compound & space group & method & result \\
\hline
Pd₄Cu₅Al (100) & P1̄, #2 & RPA, on RPBE's structures & RPA adsorption energy of CO -0.84 eV \\
Sc₂Pt (001) & Pnma, #62 & DFT (r2SCAN) & surface energy γ 1.36 J m⁻² \\